Calculated properties

Q: What does CHGNet 0.3.0 (machine-learned potential) give for Lu<sub>2</sub>ScAlO<sub>6</sub> (I4/m, tetragonal) (at 8 GPa)?
A: The V/N is 10.6 Å³/atom.

Q: What does PBE give for TiNbSi4 (F222) (+1.6% uniaxial strain along [100])?
A: The V/N is 14.6 Å³/atom.